Crystal  Symmetry  Method  F 2p electron count per atom (filled states)  VBM-referenced center of mass of the occupied F 2p partial DOS [eV]
C15H11BrF3NO2S  P2_1  r²SCAN+rVV10  5.1  -6.24